DFT results

According to DFT-r2SCAN, magnesium cobalt silicide (MgCo2Si) (No. 123) has a rigidity modulus of 100 GPa and a Young's modulus E of 242 GPa. According to DFT-r2SCAN, Ir4CuGa3 (I4/mmm) has a rigidity modulus of 102 GPa and a Young's modulus E of 269 GPa. According to DFT-r2SCAN, mercury beryllium telluride (HgBeTe2) (No. 122) has a rigidity modulus of 25 GPa and a Young's modulus E of 64 GPa. According to DFT-r2SCAN, L12 MnZn3 (Pm-3m) has a rigidity modulus of 60 GPa and a Young's modulus E of 149 GPa.